{"compound": "C2CuMnO6", "space_group": "P-1", "system": "element: Cu", "method": "PBEsol+U+V", "average Hubbard interaction ⟨U⟩ by the linear-response (LR) method [eV]": 9.50, "linear-response inter-site V averaged over the ligands [eV]": 0.97, "d-orbital contribution to the valence band maximum from PBEsol+U+V [%]": 19}